Stillinger-Weber (force field) predicts that Cd3HgTe4 in Cm (+2% biaxial strain in the (100) plane, other dimensions held) has an E_strained − E_unstrained of 8.163 meV per atom and an average in-plane stress (σxx + σyy)/2 (tensile > 0) of 1.865 GPa. PBEsol gives PbCd5Se5Te in Cm a cell volume per atom of 30.1 Å^3/atom.